Task: estimate the hybrid DFT (HSE06) result for Ti6NbAl5 in Cmmm, no. 65.
Answer: density of states within about 0.4 eV of the Fermi level 0.534 states/eV per atom

Q: What does DFT (PBEsol) give for ZrPd6Ga in Amm2, no. 38 ((001) in-plane biaxial strain of +0.5%)?
A: The density of states within about 0.4 eV of the Fermi level is 0.494 states/eV per atom, the energy relative to the unstrained cell is 0.727 meV/atom and the mean in-plane stress, positive in tension is 1.512 GPa.